Simulation summary

Mg6Zn2S3O2SeTe2 [Pmm2]; DFT (r2SCAN) (remark: doubtful: the cell and its end members may not have kept one structure); energy of mixing from Zn8S3O2SeTe2 and Mg8S3O2SeTe2 in the Pmm2 structure 51.90 meV/atom